DFT results

[r²SCAN+rVV10] Pca2₁ HfO2 with In on 6.25% and Ta on 6.25% of the cation sites, stress-free, Hf28In2Ta2O64 SQS supercell, one configuration: average Bader charge per In atom = 2.03 e, average Bader charge per Hf atom = 2.73 e, average Bader charge per Ta atom = 3.04 e, average Bader charge per O atom = -1.35 e
[r²SCAN+rVV10] monoclinic (P21/c) Hf0.5Zr0.5O2 with In on 12.5% of the cation sites and compensating vacancies on 3.12% of the O sites, stress-free, one quasi-random Hf14Zr14In4O62 cell: average Bader charge per In atom = 2.00 e, average Bader charge per Hf atom = 2.71 e, average Bader charge per Zr atom = 2.68 e, average Bader charge per O atom = -1.35 e